First-principles data

Task: estimate the r2SCAN+rVV10 result for a Li_Mn⁰ center in MnLiO₂ (Fddd) (32-atom cell).
Answer: calculated gap between filled and empty levels 0.000 eV

Q: What does TASK give for In2Ga3P3S3 (Pmm2)?
A: The hole mass (harmonic mean over directions) is 1.178 m_e.